Relaxed structures from a DFT study of interstitial H near the interface of GeO2 on Ge(110)

They can include metastable forms and reference structures, such as a clean host or a free molecule. Learned potentials proposed many of the starting structures, and made any amorphous part.

A periodic cell (Ge127H5O71, net moment 1 μB), relaxed in r2SCAN:
203
Lattice="11.3532 0 0 0 12.0419 0 -0.2367 0.3268 27.2834" pbc="T T T"
Ge 2.769 2.09 0.675
Ge 8.512 6.132 0.723
Ge 1.313 0.134 0.836
Ge 2.631 6.173 0.768
Ge 2.644 10.091 0.777
Ge 8.393 10.128 0.787
Ge 7.078 0.132 0.907
Ge 8.638 1.971 0.941
Ge 7.245 4.004 0.89
Ge 1.347 4.069 0.867
Ge 1.194 8.143 1.016
Ge 7.067 8.111 1.05
Ge 4.224 2.109 2.692
Ge 4.25 6.112 2.723
Ge 9.989 6.101 2.745
Ge 5.57 0.073 2.818
Ge 5.689 4.068 2.821
Ge 4.13 10.123 2.793
Ge 9.809 10.146 2.825
Ge -0.012 0.046 2.909
Ge 9.992 2.087 2.939
Ge 0.033 4.096 2.925
Ge 5.603 8.164 2.986
Ge 11.256 8.169 3.033
H 7.311 6.162 3.172
Ge 8.259 6.099 4.51
Ge 7.004 0.087 4.829
Ge 2.818 2.09 4.758
Ge 2.838 6.107 4.786
Ge 1.407 0.069 4.891
Ge 8.471 2.063 4.865
Ge 7.009 4.021 4.882
Ge 1.428 4.107 4.905
Ge 1.399 8.106 4.94
Ge 2.806 10.112 4.862
Ge 8.454 10.159 4.867
Ge 7.012 8.185 4.981
Ge 4.198 2.092 6.812
Ge 4.226 6.113 6.836
Ge 9.847 6.111 6.825
Ge -0.038 0.089 6.877
Ge 5.627 0.095 6.85
Ge 9.898 2.09 6.863
Ge -0.059 4.117 6.86
Ge 5.626 4.093 6.89
Ge -0.061 8.097 6.9
Ge 4.223 10.119 6.867
Ge 9.894 10.125 6.855
Ge 5.638 8.115 6.989
Ge 2.761 2.099 8.816
Ge 2.795 6.112 8.844
Ge 7.072 12.131 8.827
Ge 8.487 2.098 8.863
Ge 1.352 4.127 8.88
Ge 7.066 4.101 8.877
Ge 8.494 6.104 8.894
Ge 1.359 8.099 8.9
Ge 2.778 10.114 8.854
Ge 8.477 10.11 8.867
Ge 1.36 12.124 8.886
Ge 7.066 8.096 8.985
Ge 4.203 2.095 10.802
Ge 5.619 4.098 10.848
Ge 4.236 10.101 10.823
Ge 5.624 12.125 10.791
Ge 9.909 2.125 10.863
Ge -0.042 4.131 10.908
Ge 4.204 6.096 10.871
Ge -0.027 8.109 10.924
Ge 9.893 10.096 10.867
Ge -0.061 12.122 10.894
Ge 9.857 6.119 10.969
Ge 5.634 8.099 10.998
Ge 7.148 12.129 12.696
Ge 2.783 2.066 12.8
Ge 8.457 2.13 12.824
Ge 1.363 4.077 12.924
Ge 6.937 4.095 12.905
Ge 2.8 6.094 12.893
Ge 1.459 8.139 12.895
Ge 2.914 10.142 12.856
Ge 8.481 10.073 12.864
Ge 1.414 12.078 12.852
Ge 8.37 6.106 12.988
Ge 6.975 8.139 13.103
Ge 5.863 0.253 14.708
Ge 9.859 1.946 14.817
Ge 4.186 2.023 14.798
Ge -0.033 8.067 14.833
Ge 9.889 10.034 14.847
Ge -0.061 12.006 14.802
Ge 11.193 4.006 14.883
Ge 5.444 4.129 14.903
Ge 9.9 6.081 14.924
Ge 4.364 10.364 14.866
Ge 4.137 6.226 14.969
Ge 5.509 8.241 15.212
O 7.033 0.355 16.092
O 3.061 1.623 16.129
O 6.758 3.959 16.099
H 9.002 10.018 16.093
O 3.112 10.682 16.076
O 2.982 6.197 16.327
O 0.844 4.072 16.358
O 0.802 8.137 16.409
O 0.756 11.933 16.383
O 9.083 6.367 16.494
Ge 8.466 1.233 16.684
Ge 2.45 12.145 16.753
O 6.126 8.128 16.893
H 6.342 11.416 17.207
Ge 2.03 7.293 17.295
O 5.62 10.87 17.588
O 11.144 1.919 17.762
Ge 6.915 3.701 17.82
O 9.223 12.064 17.757
O 8.014 2.37 17.948
Ge 0.25 3.579 17.927
O 2.962 8.538 18.073
Ge 9.146 5.822 18.152
Ge 6.106 9.326 18.205
O 10.253 4.528 18.464
O 7.562 5.154 18.532
O 2.735 12.257 18.461
O 5.425 3.198 18.582
O 1.297 6.332 18.556
Ge 10.422 0.722 18.827
O 7.732 9.288 18.854
O 1.545 3.602 19.08
O 9.494 7.122 19.275
O 0.141 11.517 19.409
O 3.833 5.292 19.452
Ge 2.092 5.168 19.605
O 5.096 9.09 19.612
Ge 3.384 8.877 19.738
Ge 1.827 11.704 19.843
Ge 4.795 3.949 20.027
Ge 8.271 8.122 20.032
O 9.897 1.671 20.182
O 6.924 7.096 20.446
O 2.446 10.182 20.409
O 3.16 7.607 20.901
O 3.666 3.064 20.998
O 6.169 4.355 21.017
O 1.951 0.82 21.138
O 1.514 5.413 21.228
O 7.539 0.694 21.316
O 8.785 8.957 21.487
O 4.691 0.492 21.638
Ge 9.006 1.577 21.657
Ge 6.682 5.887 21.653
Ge 3.346 1.581 21.848
Ge 1.986 6.912 21.977
O 8.661 3.205 22.106
O 0.566 7.905 22.173
O 6.284 10.377 22.211
Ge 6.244 12.129 22.316
O 5.335 6.495 22.598
O 8.081 5.726 22.701
Ge 7.718 9.528 22.772
O 10.033 0.975 22.929
O 0.02 10.536 23
O 2.878 1.884 23.503
Ge 8.625 4.25 23.485
O 2.689 6.479 23.518
Ge 0.252 8.914 23.556
O 8.545 10.754 23.672
Ge 10.11 11.496 23.742
O 7.223 8.262 23.845
O 6.404 0.761 23.927
Ge 5.742 7.359 24.047
O 10.207 4.52 24.177
O 4.577 3.889 24.356
O 10.145 8.386 24.403
O 4.446 8.425 24.578
O 7.453 3.748 24.689
O 1.576 8.752 24.721
Ge 3.073 3.081 24.764
O 1.77 4.26 24.832
Ge 2.048 7.063 25.022
H 4.001 12.264 24.972
O 0.199 2.148 25.169
Ge 0.081 3.905 25.26
Ge 5.951 4.46 25.264
O 6.108 6.195 25.284
Ge 5.469 12.192 25.296
O 10.487 11.641 25.43
O 0.448 6.382 25.462
O 6.012 10.53 25.598
Ge 10.438 7.45 25.859
Ge 4.782 9.364 26.029
O 3.251 2.275 26.314
Ge 10.842 1.055 26.355
O 9.049 6.549 26.373
O 3.092 6.758 26.385
O 3.405 10.29 26.577
O 5.935 1.003 26.743
O 9.318 1.856 26.752
H 9.049 10.421 26.838
O 5.73 4.072 26.943
O 11.115 4.252 26.962
O 5.429 8.286 27.218
O 10.918 8.52 27.158

A periodic cell (Ge127H5O71, charge +1), relaxed in HSE06:
203
Lattice="11.3532 0 0 0 12.0419 0 -0.2367 0.3268 27.2834" pbc="T T T"
O 5.62 8.08 0.07
Ge 2.778 2.12 0.676
Ge 8.547 6.037 0.667
Ge 2.593 6.182 0.742
Ge 7.279 8.129 0.675
Ge 1.316 0.163 0.838
Ge 2.606 10.095 0.779
Ge 8.476 10.233 0.763
Ge 7.061 0.158 0.911
Ge 7.239 3.961 0.862
Ge 1.316 4.078 0.866
Ge 8.666 1.957 0.956
Ge 1.157 8.144 1.025
H 6.85 8.051 2.284
Ge 4.233 2.137 2.699
Ge 4.193 6.064 2.695
Ge 5.586 0.101 2.837
Ge 5.72 4.101 2.815
Ge 9.866 6.124 2.81
Ge 4.114 10.175 2.782
Ge 9.814 10.156 2.848
Ge -0.009 0.062 2.911
Ge -0.017 4.141 2.924
Ge 9.994 2.101 2.962
Ge 11.217 8.155 3.038
Ge 5.423 8.132 3.19
Ge 7.005 0.109 4.849
Ge 2.815 2.116 4.756
Ge 2.826 6.114 4.807
Ge 8.441 6.111 4.843
Ge 1.412 0.086 4.886
Ge 8.455 2.104 4.867
Ge 1.402 4.122 4.897
Ge 7.032 4.11 4.881
Ge 1.382 8.111 4.936
Ge 2.803 10.113 4.874
Ge 8.425 10.159 4.865
Ge 7.036 8.127 5.046
Ge 4.191 2.113 6.81
Ge 9.883 10.13 6.849
Ge -0.045 0.099 6.867
Ge 5.614 0.113 6.856
Ge 9.89 2.107 6.859
Ge -0.046 4.12 6.881
Ge 5.624 4.111 6.879
Ge 4.216 6.12 6.856
Ge 9.879 6.118 6.863
Ge -0.053 8.118 6.912
Ge 4.219 10.129 6.88
Ge 5.622 8.122 7.029
Ge 2.762 2.11 8.82
Ge 7.068 12.145 8.827
Ge 8.485 2.111 8.862
Ge 1.36 4.13 8.893
Ge 7.062 4.111 8.87
Ge 2.788 6.123 8.861
Ge 8.487 6.115 8.907
Ge 1.36 8.113 8.907
Ge 2.769 10.127 8.861
Ge 8.474 10.127 8.867
Ge 1.354 12.137 8.879
Ge 7.069 8.111 9.004
Ge 4.209 2.103 10.8
Ge 5.619 4.109 10.844
Ge 4.236 10.113 10.822
Ge 5.623 12.134 10.791
Ge 9.909 2.139 10.858
Ge -0.043 4.144 10.912
Ge 4.207 6.108 10.876
Ge -0.031 8.123 10.925
Ge 9.894 10.109 10.862
Ge -0.066 12.136 10.884
Ge 9.857 6.13 10.966
Ge 5.634 8.111 11.009
Ge 7.156 12.137 12.684
Ge 2.782 2.079 12.792
Ge 8.454 2.142 12.813
Ge 1.415 12.091 12.833
Ge 1.366 4.087 12.921
Ge 6.94 4.108 12.899
Ge 2.797 6.11 12.891
Ge 1.453 8.151 12.892
Ge 8.488 10.087 12.861
Ge 2.908 10.153 12.851
Ge 8.369 6.119 12.979
Ge 6.982 8.156 13.103
Ge 5.866 0.268 14.691
Ge 4.195 2.039 14.782
Ge 9.859 1.95 14.8
Ge -0.037 8.075 14.833
Ge 9.898 10.049 14.847
Ge -0.051 12.022 14.784
Ge 11.191 4.011 14.873
Ge 5.439 4.147 14.89
Ge 9.9 6.085 14.912
Ge 4.363 10.383 14.852
Ge 4.141 6.245 14.962
Ge 5.515 8.263 15.2
O 7.029 0.37 16.068
O 3.105 1.634 16.128
O 6.723 3.984 16.104
H 9.003 10.045 16.087
O 3.133 10.71 16.073
O 2.994 6.217 16.316
O 0.785 11.982 16.346
O 0.824 4.066 16.352
O 0.804 8.117 16.397
O 9.081 6.339 16.477
Ge 8.466 1.23 16.664
Ge 2.47 12.169 16.744
O 6.149 8.185 16.867
H 6.341 11.449 17.201
Ge 2.03 7.289 17.289
O 5.633 10.907 17.602
O 9.22 12.068 17.736
O 11.109 1.932 17.756
Ge 6.913 3.704 17.81
O 8.017 2.381 17.905
Ge 0.237 3.58 17.92
Ge 9.146 5.823 18.14
O 2.949 8.533 18.07
Ge 6.114 9.358 18.194
O 2.722 0.234 18.452
O 10.27 4.556 18.465
O 7.574 5.144 18.522
O 1.316 6.322 18.547
O 5.448 3.191 18.599
Ge 10.412 0.72 18.809
O 7.728 9.31 18.86
O 1.529 3.598 19.071
O 9.482 7.139 19.241
O 0.142 11.534 19.396
O 3.827 5.262 19.457
Ge 2.09 5.153 19.593
O 5.093 9.094 19.582
Ge 3.386 8.882 19.72
Ge 1.825 11.708 19.828
Ge 4.799 3.935 20.03
Ge 8.272 8.132 20.012
O 9.87 1.649 20.166
O 6.937 7.096 20.427
O 2.451 10.188 20.376
O 3.166 7.621 20.891
O 3.691 3.034 21.002
O 6.152 4.371 21.029
O 1.958 0.804 21.137
O 1.531 5.414 21.217
O 7.527 0.718 21.345
O 8.777 8.938 21.484
Ge 9.007 1.581 21.646
Ge 6.687 5.899 21.632
O 4.684 0.468 21.67
Ge 3.347 1.562 21.846
Ge 2.004 6.909 21.955
O 8.692 3.209 22.104
O 0.587 7.897 22.168
O 6.31 10.376 22.22
Ge 6.242 12.121 22.321
O 5.369 6.527 22.601
O 8.081 5.734 22.683
Ge 7.739 9.527 22.77
O 10.033 0.961 22.905
O 0.034 10.527 23.003
O 2.91 1.878 23.508
Ge 8.643 4.27 23.459
O 2.703 6.491 23.502
Ge 0.268 8.906 23.537
O 8.581 10.731 23.678
Ge 10.129 11.497 23.726
O 6.397 0.723 23.942
O 7.23 8.297 23.881
Ge 5.771 7.37 24.05
O 10.215 4.534 24.168
O 4.579 3.909 24.358
O 10.178 8.354 24.395
O 4.466 8.403 24.622
Ge 3.083 3.087 24.747
O 7.463 3.78 24.659
O 1.581 8.746 24.708
O 1.775 4.251 24.802
Ge 2.08 7.074 25.003
H 3.987 12.257 25.001
O 0.188 2.155 25.147
Ge 0.093 3.907 25.229
Ge 5.964 4.471 25.239
O 6.115 6.207 25.295
Ge 5.46 12.188 25.307
O 10.508 11.654 25.412
O 0.501 6.382 25.477
O 5.974 10.527 25.653
Ge 10.484 7.43 25.842
Ge 4.732 9.373 26.049
Ge 10.86 1.061 26.333
O 3.237 2.315 26.316
O 9.139 6.471 26.371
O 3.094 6.791 26.394
O 3.34 10.263 26.573
O 5.925 1 26.75
O 9.338 1.827 26.781
H 9.157 10.587 26.832
O 5.748 4.061 26.911
O -0.223 4.237 26.931
O 10.901 8.507 27.153

A periodic cell (Ge127H5O71, net moment 1 μB), relaxed in HSE06:
203
Lattice="11.3532 0 0 0 12.0419 0 -0.2367 0.3268 27.2834" pbc="T T T"
O 5.631 8.203 0.051
Ge 2.779 2.113 0.712
Ge 8.501 6.092 0.694
Ge 2.615 6.186 0.778
Ge 2.6 10.101 0.795
Ge 8.521 10.198 0.803
Ge 7.094 0.119 0.924
Ge 1.3 0.165 0.854
Ge 7.249 3.985 0.894
Ge 1.338 4.082 0.899
Ge 8.654 1.96 0.963
Ge 1.155 8.139 1.04
H 6.838 8.113 2.07
Ge 4.25 2.121 2.719
Ge 4.238 6.106 2.712
Ge 5.588 0.079 2.83
Ge 5.708 4.101 2.823
Ge 9.84 6.124 2.822
Ge 4.152 10.123 2.78
Ge -0.02 0.056 2.931
Ge -0.026 4.15 2.937
Ge 9.805 10.147 2.899
Ge 9.995 2.101 2.965
Ge 5.586 8.135 3.004
Ge 11.208 8.145 3.054
Ge 7.009 0.097 4.845
Ge 2.814 2.115 4.762
Ge 2.844 6.118 4.796
Ge 1.423 0.08 4.889
Ge 8.451 2.101 4.866
Ge 1.413 4.13 4.897
Ge 7.034 4.112 4.882
Ge 8.433 6.125 4.858
Ge 1.393 8.108 4.934
Ge 2.816 10.11 4.85
Ge 8.414 10.135 4.901
Ge 6.996 8.122 5.002
Ge 4.195 2.111 6.813
Ge -0.042 0.096 6.864
Ge 5.613 0.108 6.85
Ge 9.893 2.105 6.854
Ge -0.043 4.12 6.878
Ge 5.625 4.111 6.878
Ge 4.218 6.121 6.854
Ge 9.879 6.117 6.864
Ge -0.048 8.116 6.909
Ge 4.218 10.123 6.868
Ge 9.886 10.127 6.863
Ge 5.628 8.121 7.007
Ge 2.763 2.11 8.82
Ge 7.068 12.143 8.822
Ge 8.486 2.11 8.856
Ge 1.36 4.129 8.891
Ge 7.064 4.112 8.868
Ge 2.79 6.121 8.857
Ge 8.488 6.117 8.907
Ge 1.361 8.112 8.905
Ge 2.772 10.127 8.851
Ge 8.475 10.125 8.875
Ge 1.355 12.137 8.877
Ge 7.064 8.111 8.991
Ge 4.208 2.103 10.8
Ge 5.62 4.109 10.842
Ge 4.236 10.114 10.815
Ge 5.624 12.135 10.788
Ge 9.906 2.139 10.854
Ge -0.044 4.144 10.908
Ge 4.206 6.108 10.874
Ge -0.032 8.123 10.922
Ge 9.892 10.11 10.869
Ge -0.067 12.137 10.881
Ge 9.855 6.131 10.966
Ge 5.634 8.112 11.001
Ge 7.153 12.138 12.684
Ge 2.782 2.08 12.793
Ge 8.453 2.143 12.81
Ge 2.903 10.156 12.841
Ge 1.412 12.095 12.832
Ge 1.362 4.087 12.919
Ge 6.938 4.108 12.897
Ge 2.795 6.109 12.89
Ge 1.452 8.151 12.889
Ge 8.487 10.088 12.866
Ge 8.366 6.12 12.978
Ge 6.978 8.158 13.098
Ge 5.864 0.267 14.692
Ge 9.855 1.949 14.8
Ge 4.194 2.04 14.784
Ge -0.039 8.074 14.828
Ge 4.355 10.385 14.841
Ge -0.052 12.022 14.784
Ge 11.187 4.013 14.87
Ge 5.437 4.151 14.887
Ge 9.895 6.087 14.911
Ge 9.897 10.049 14.851
Ge 4.137 6.249 14.961
Ge 5.51 8.268 15.191
O 7.025 0.361 16.076
O 3.105 1.634 16.132
O 6.722 3.994 16.104
H 9.012 10.043 16.099
O 3.137 10.709 16.077
O 0.822 4.075 16.349
O 3.006 6.228 16.331
O 0.785 11.981 16.348
O 0.796 8.109 16.397
O 9.086 6.347 16.483
Ge 8.461 1.229 16.664
Ge 2.47 12.168 16.744
O 6.132 8.196 16.866
H 6.33 11.451 17.217
Ge 2.025 7.293 17.293
O 5.626 10.919 17.638
O 9.22 12.075 17.742
O 11.112 1.939 17.755
Ge 6.91 3.709 17.808
O 8.01 2.383 17.901
Ge 0.24 3.588 17.918
Ge 9.147 5.828 18.143
O 2.917 8.55 18.083
Ge 6.098 9.357 18.201
O 2.72 0.234 18.453
O 10.272 4.56 18.467
O 7.575 5.146 18.521
O 1.315 6.319 18.55
O 5.442 3.199 18.595
Ge 10.411 0.733 18.813
O 7.715 9.297 18.861
O 1.539 3.6 19.062
O 9.477 7.141 19.251
O 0.14 11.546 19.4
O 3.833 5.273 19.46
Ge 2.096 5.154 19.596
O 5.077 9.073 19.585
Ge 3.368 8.883 19.733
Ge 1.824 11.719 19.834
Ge 4.803 3.942 20.032
Ge 8.262 8.13 20.024
O 9.865 1.67 20.161
O 6.935 7.09 20.446
O 2.451 10.203 20.389
O 3.133 7.624 20.901
O 3.683 3.053 21
O 6.17 4.361 21.018
O 1.953 0.824 21.134
O 1.528 5.4 21.217
O 7.524 0.732 21.332
O 8.762 8.957 21.484
O 4.681 0.493 21.642
Ge 9.01 1.578 21.648
Ge 6.692 5.885 21.649
Ge 3.342 1.58 21.849
Ge 1.984 6.894 21.971
O 8.705 3.199 22.133
O 0.553 7.857 22.187
O 6.3 10.403 22.193
Ge 6.234 12.147 22.311
O 5.346 6.482 22.597
O 8.091 5.724 22.686
Ge 7.708 9.538 22.765
O 10.043 0.913 22.872
O -0.012 10.466 23.026
O 2.909 1.882 23.509
Ge 8.658 4.269 23.483
O 2.7 6.473 23.506
Ge 0.222 8.848 23.571
O 8.555 10.713 23.706
Ge 10.11 11.473 23.741
O 7.176 8.276 23.822
O 6.381 0.765 23.922
Ge 5.716 7.359 24.037
O 10.236 4.537 24.172
O 4.599 3.879 24.376
O 10.148 8.267 24.43
O 4.401 8.378 24.6
O 7.473 3.788 24.676
O 1.558 8.711 24.715
Ge 3.094 3.075 24.769
O 1.794 4.241 24.795
H 3.97 0.329 25.016
Ge 2.09 7.051 25.019
O 0.18 2.159 25.134
Ge 0.114 3.913 25.243
Ge 5.971 4.467 25.264
O 6.093 6.209 25.286
Ge 5.441 12.226 25.292
O 10.508 11.673 25.411
O 0.522 6.334 25.48
O 5.878 10.532 25.498
Ge 10.487 7.348 25.881
Ge 4.657 9.394 26.011
Ge 10.852 1.083 26.34
O 3.231 2.311 26.34
O 3.102 6.786 26.413
O 9.242 6.299 26.456
O 3.271 10.287 26.54
O 5.96 0.964 26.754
O 9.336 1.868 26.778
O 5.757 4.066 26.932
O -0.179 4.194 26.952
H 9.335 10.81 27.019
O 10.909 8.471 27.151
Ge 7.207 8.499 27.261

A periodic cell (Ge127H5O71, net moment 1 μB), relaxed in HSE06:
203
Lattice="11.3532 0 0 0 12.0419 0 -0.2367 0.3268 27.2834" pbc="T T T"
O 5.59 8.022 0.045
Ge 2.767 2.12 0.696
Ge 8.498 6.081 0.671
Ge 2.513 10.164 0.703
Ge 1.241 0.212 0.799
Ge 2.629 6.192 0.775
Ge 8.392 10.116 0.819
Ge 7.058 0.111 0.93
Ge 7.222 3.984 0.888
Ge 1.329 4.095 0.894
Ge 8.608 1.963 0.977
Ge 1.165 8.148 1.019
Ge 7.12 8.053 0.978
Ge 4.232 2.124 2.716
Ge 4.229 6.041 2.734
Ge 3.866 10.397 2.747
Ge 5.55 0.102 2.832
Ge 5.695 4.077 2.821
Ge 9.855 6.098 2.802
H 4.905 9.087 2.751
Ge 9.811 10.138 2.844
Ge -0.022 0.048 2.907
Ge -0.023 4.127 2.935
Ge 9.983 2.085 2.958
Ge 5.935 7.731 3.026
Ge 11.211 8.132 3.032
Ge 6.994 0.066 4.835
Ge 2.804 2.099 4.759
Ge 2.834 6.106 4.805
Ge 1.373 0.092 4.906
Ge 8.445 2.071 4.865
Ge 1.407 4.114 4.903
Ge 7.04 4.092 4.871
Ge 8.525 6.047 4.889
Ge 1.379 8.097 4.928
Ge 2.747 10.133 4.887
Ge 8.443 10.127 4.869
Ge 7.145 8.045 5.058
Ge 5.616 0.091 6.848
Ge 4.195 2.092 6.805
Ge 4.223 6.098 6.848
Ge 4.228 10.105 6.849
Ge 11.284 0.093 6.885
Ge 9.874 2.092 6.868
Ge -0.014 4.072 6.907
Ge 5.632 4.089 6.87
Ge 9.931 6.062 6.906
Ge -0.046 8.093 6.913
Ge 9.888 10.11 6.857
Ge 5.638 8.094 6.976
Ge 2.785 2.079 8.828
Ge 2.785 10.103 8.842
Ge 7.069 12.123 8.821
Ge 8.475 2.098 8.867
Ge 1.388 4.093 8.908
Ge 7.057 4.096 8.871
Ge 2.798 6.102 8.856
Ge 8.493 6.093 8.911
Ge 1.37 8.093 8.901
Ge 8.473 10.103 8.864
Ge 1.363 12.115 8.873
Ge 7.064 8.089 8.978
Ge 4.221 2.078 10.808
Ge 5.619 4.093 10.847
Ge 4.241 10.094 10.813
Ge 5.633 12.111 10.791
Ge 9.913 2.12 10.854
Ge -0.038 4.125 10.911
Ge 4.208 6.091 10.877
Ge -0.027 8.104 10.916
Ge 9.895 10.09 10.858
Ge -0.061 12.115 10.877
Ge 9.858 6.112 10.968
Ge 5.64 8.091 10.995
Ge 7.164 12.119 12.683
Ge 2.783 2.059 12.791
Ge 8.461 2.126 12.812
Ge 2.905 10.137 12.839
Ge 1.412 12.075 12.832
Ge 1.367 4.069 12.923
Ge 6.944 4.091 12.898
Ge 2.796 6.093 12.891
Ge 1.451 8.134 12.887
Ge 8.495 10.069 12.86
Ge 8.373 6.102 12.98
Ge 6.985 8.14 13.092
Ge 5.869 0.251 14.684
Ge 9.861 1.938 14.804
Ge 4.197 2.024 14.78
Ge -0.037 8.06 14.826
Ge 9.898 10.033 14.849
Ge 4.358 10.37 14.838
Ge -0.051 12.007 14.787
Ge 11.196 3.998 14.878
Ge 5.44 4.134 14.886
Ge 9.899 6.071 14.914
Ge 4.141 6.233 14.96
Ge 5.515 8.253 15.186
O 7.033 0.345 16.065
O 3.112 1.62 16.132
O 6.715 3.971 16.11
H 9.007 10.025 16.091
O 3.14 10.697 16.073
O 3.009 6.212 16.329
O 0.789 11.967 16.349
O 0.83 4.058 16.358
O 0.807 8.104 16.39
O 9.077 6.329 16.479
Ge 8.462 1.217 16.664
Ge 2.474 12.155 16.743
O 6.139 8.185 16.859
H 6.335 11.444 17.199
Ge 2.03 7.282 17.289
O 5.631 10.911 17.621
O 9.225 12.06 17.736
O 11.12 1.923 17.76
Ge 6.902 3.69 17.816
O 7.996 2.358 17.908
Ge 0.239 3.573 17.925
Ge 9.139 5.811 18.139
O 2.931 8.536 18.074
Ge 6.107 9.353 18.189
O 2.722 0.224 18.452
O 10.261 4.539 18.457
O 7.569 5.128 18.523
O 1.308 6.314 18.542
O 5.435 3.19 18.611
Ge 10.411 0.716 18.813
O 7.724 9.295 18.848
O 1.52 3.6 19.088
O 9.475 7.126 19.24
O 0.142 11.532 19.403
O 3.814 5.262 19.468
Ge 2.077 5.159 19.607
O 5.087 9.08 19.576
Ge 3.38 8.88 19.722
Ge 1.826 11.709 19.834
Ge 4.789 3.936 20.043
Ge 8.262 8.121 20.008
O 9.854 1.652 20.155
O 6.925 7.088 20.415
O 2.455 10.191 20.382
O 3.148 7.616 20.885
O 3.678 3.037 21.012
O 6.142 4.377 21.037
O 1.956 0.809 21.137
O 1.503 5.434 21.222
O 7.508 0.754 21.348
O 8.769 8.937 21.47
Ge 9.003 1.591 21.646
Ge 6.67 5.909 21.641
O 4.677 0.475 21.684
Ge 3.338 1.566 21.863
Ge 1.989 6.924 21.968
O 8.727 3.226 22.1
O 0.59 7.933 22.187
O 6.311 10.387 22.193
Ge 6.24 12.13 22.331
O 5.351 6.543 22.599
O 8.076 5.743 22.668
Ge 7.728 9.526 22.757
O 10.041 0.944 22.876
O 0.047 10.541 23.079
O 2.886 1.881 23.517
Ge 8.64 4.286 23.458
O 2.696 6.496 23.504
Ge 0.264 8.908 23.584
O 8.572 10.731 23.656
O 7.218 8.287 23.849
Ge 10.111 11.508 23.75
O 6.402 0.718 23.952
Ge 5.751 7.378 24.059
O 10.201 4.586 24.172
O 4.574 3.894 24.362
O 10.164 8.346 24.41
O 7.445 3.771 24.626
O 4.456 8.417 24.626
Ge 3.075 3.087 24.763
O 1.776 4.259 24.801
O 1.572 8.721 24.752
Ge 2.065 7.041 25.019
H 3.996 12.271 24.999
O 0.112 2.209 25.121
Ge 0.084 3.964 25.238
Ge 5.96 4.463 25.243
O 6.11 6.198 25.279
Ge 5.463 12.179 25.322
O 0.471 6.351 25.447
O 10.418 11.715 25.44
O 5.978 10.519 25.647
Ge 10.453 7.397 25.849
Ge 4.742 9.368 26.075
Ge 10.771 1.147 26.33
O 3.218 2.31 26.326
O 9.112 6.441 26.37
O 3.085 6.736 26.394
O 3.359 10.299 26.579
O 5.933 0.982 26.766
O 9.252 1.92 26.759
O 5.75 4.056 26.912
H 9.044 10.429 26.865
O -0.207 4.251 26.952
O 10.901 8.458 27.157
